Within RPBE ΔSCF on r2SCAN+rVV10 geometries, a surface Ru atom (bonded to 3 H and 9 Ru, and to O of the adsorbate; 0.1 Å above the adsorbate-free surface's top heavy atom; one of 2 alike) beside intact adsorbed RuO4 on H_fcc/Ru(0001) at θ_H = 1 (coverage 0.99 per nm²) (remark: its lab check passed, but had no case like this; at best metastable, as a reacted form is lower) is found to have a BE(Ru 3d5/2) relative to the Fermi edge with single-line experimental calibration of 279.98 eV and a ΔEB(Ru 3d5/2) relative to the substrate line of -0.02 eV.
Within r2SCAN ΔSCF on r2SCAN+rVV10 geometries, a surface Ru atom (bonded to 6 Al and 4 Ru, and to Cl of the adsorbate; 0.1 Å above the adsorbate-free surface's top heavy atom; one of 3 alike) beside intact adsorbed MoOCl4 on clean (110)-oriented RuAl surface (coverage 1.00 per nm²) (remark: its lab check passed, but had no case like this; its calibration, in a metal, may not carry over; at best metastable, as a reacted form is lower) is found to have a BE(Ru 3d5/2) relative to the Fermi edge with single-line experimental calibration of 278.73 eV.